DFT results

formula	symmetry	system	experiment	method	remark	result
NaLi<sub>2</sub>Fe<sub>3</sub>O<sub>6</sub>	C2/m	-	-	PBEsol	-	magnetization M 0.59 μB/atom
ZrSnS<sub>2</sub>Te<sub>2</sub>	P3m1	uniaxial strain ∥ [11-20]: +1.5%, transverse dimensions constant	-	rVV10	-	average nearest-neighbor distance 2.743 Å; shortest bond length from Sn to its first coordination sphere 2.678 Å; distance from tin to the furthest atom in its first coordination sphere 2.980 Å
Zn<sub>3</sub>AsBrCl<sub>2</sub>	Pm	-	-	B1WC	-	computed energy band gap 2.04 eV
Ga4Al3N5As2	Cm	-	-	LDA	doubtful: it includes the strain energy of another functional's geometry	formation enthalpy -0.68 eV atom⁻¹
Al<sub>4</sub>N<sub>2</sub>PAs	Pmm2	-	-	MACE-MPA-0 (machine-learned potential)	doubtful: it relaxed to a cell whose proportions differ from the given one's by over 8%	atomic volume 15.2 Å³ per atom
LaLuO3	P-6m2	-	LaLuO3 (perovskite, Pnma): optical gap = 5.6 eV	PBE0	-	computed energy band gap 3.95 eV
RbLiH<sub>2</sub>I<sub>4</sub>	I222	-	-	MACE-MPA-0 (machine-learned potential)	-	atomic volume 36.4 Å³ per atom
ScVO<sub>4</sub>	P2/c	-	-	PBEsol	-	orientationally averaged effective hole mass (harmonic average) 1.346 m0; Voigt–Reuss–Hill shear modulus 56.14 GPa; E<sub>Hill</sub> 150.8 GPa; VRH Poisson's ratio 0.343; longitudinal acoustic velocity (polycrystalline average) 7.303 km s⁻¹